Computed values

[r2SCAN with semicore states] a-InGaZnO4, In atom (bonded to 5 O at 2.06 to 2.27 Å), non-defective cell, melt-quench realization 6 (remark: such values missed their lab check, which had only other elements; a learned potential made the glass): ¹¹⁵In quadrupole coupling C_Q (eQV_zz/h) = -200 MHz